Calculations on C-site N neighboring a Si-site vacancy in 3C-SiC (3C polytype, charge 0, spin 3/2, about C3v symmetry, nucleus: C with 4 Si at 1.88 to 1.90 Å, 2.91 Å from the atom with the most spin, mean of 6 alike) with DD-PBE0 on HSE06 geometries (remark: a state with opposed spins is lower; not HSE06's ground state) yield an isotropic ¹³C hyperfine coupling a of 5.81 MHz, an axial ¹³C hyperfine coupling b (A∥ = a + 2b) of 1.56 MHz and a net spin on the atom (in its Voronoi cell) of 0.042 electrons.